PET-OMAD-S (machine-learned potential) predicts that Cu$_3$VSe$_3$Te (space group R3m) (constrained to the Cu$_3$VS$_3$Te lattice) (remark: without LO-TO splitting) has a highest-frequency Γ mode without LO–TO splitting of 341 cm-1.
r²SCAN+D3(BJ)-ATM predicts that CsRb$_2$KAu$_2$Bi$_2$ (space group Pm) (remark: doubtful: it includes the strain energy of another functional's geometry) has a formation energy of -0.52 eV per atom.
PBEsol+DMFT predicts that LaNi$_2$P$_2$ (space group I4/mmm) (+1% (001) biaxial strain) has a maximum dynamically screened moment of a d shell in the paramagnetic state of 0.033 μB, a largest instantaneous d-shell magnetic moment of 0.983 μB and a quasiparticle mass enhancement of 1.184.
DFT (PBEsol) predicts that Ag$_2$La$_2$ON$_3$ (space group Pm) has a ⟨d$_{NN}$⟩ (Ag site, 6-fold coordination) of 2.431 Å.
HSE06 hybrid DFT predicts that Ga$_5$P$_4$Sb (space group R3m) has a formation energy of -0.41 eV per atom.
PET-OMat-S+D3(BJ) (machine-learned potential) predicts that RbTaSe2 (space group P-6m2) has a volume of 23.1 Å^3/atom.
HSE06 hybrid DFT gives Co$_2$B (dicobalt boride) (space group I4/mcm) (+0.8% (001) biaxial strain) a lowest zone-center optical phonon frequency (negative if imaginary) of -605.6 cm-1.
r²SCANh predicts that GaB3PAs3 (space group Cm) has a theoretical minimum direct band gap of 1.274 eV.
r2SCAN meta-GGA gives AgMn$_2$TlTe$_4$ (space group I-42m) a magnetic moment of 0.00 μB/atom.
SevenNet-l3i5 (machine-learned potential) predicts that AlB2-type zirconium diboride (space group P6/mmm) ([1-100] axis strained uniaxially by -0.8%) has a lowest zone-center optical phonon frequency (negative if imaginary) of 346.3 cm-1.
DFT (PBEsol) gives K$_4$SSe (space group P4/mmm) a G$_{Hill}$ of 9.37 GPa, a Hill Young's modulus E$_H$ of 24.09 GPa, an elastic constant C$_{11}$ of 30.71 GPa, an elastic constant C$_{12}$ of 13.82 GPa and an elastic constant C$_{13}$ of 11.40 GPa.
RS-DDH predicts that Ca$_3$Sc$_4$O$_9$ (space group R3) has a theoretical minimum direct band gap of 6.549 eV.
r2SCAN meta-GGA predicts that SnSi3 (space group P-6m2) has a B$_0$ of 76 GPa.
DFT (PBEsol) gives W$_4$TiN$_5$ (space group P-6m2) a volume of 9.9 Å^3/atom.
GAM predicts that RaGa$_2$H$_6$ (space group R3m) (remark: doubtful: it includes the strain energy of another functional's geometry) has a formation energy of 0.04 eV per atom.
HSE06 hybrid DFT predicts that MgBe2P2 (space group P-3m1) (on the lattice of MgBe2As2) has a theoretical band gap of 1.40 eV.